Compound  Space group  Case  Theory  Remark  Magnetic moment per atom [Bohr magnetons per atom]
MnFe2Ni3  P4/mmm  +1% biaxial strain in the (001) plane  GGA-PBE  -  1.70
PdNi6Al  P4/mmm  -  GGA-PBEsol  -  0.30
trigonal hafnium zirconium vanadium oxide (HfZrVO6)  P3m1  -  GGA-PBE  -  0.11
cubic beryllium cobalt oxide (BeCo2O4)  Fd-3m  -  PBE+U  -  0.00
cubic nickel cobalt silicide (NiCo2Si)  Fm-3m  -  LDA  -  0.32
orthorhombic chromium tantalum oxide (CrTaO4)  Cmmm  -  RPBE  -  0.50
tetragonal Mn-Fe compound MnFe3  P4/mmm  -  LDA  -  1.79
2H-BaMnO3  P63/mmc  -  rev-vdW-DF2+U  not the ground state  0.60